Simulation summary

Task: estimate the rev-vdW-DF2 result for TaSi2C3 (space group P3m1).
Answer: DOS near E_F (about ±0.4 eV) 0.204 states/eV per atom

Q: What does DFT-PBEsol give for a film, in (101) orientation, of titanium diantimonide (approx. thickness 11 Å, Sn instead of the outermost Sb)?
A: The mean nearest-neighbor separation is 2.780 Å, the out-of-plane distance between the outermost atoms is 9.194 Å and the nearest-neighbor distance between a substituted site and the rest of the film is 2.819 Å.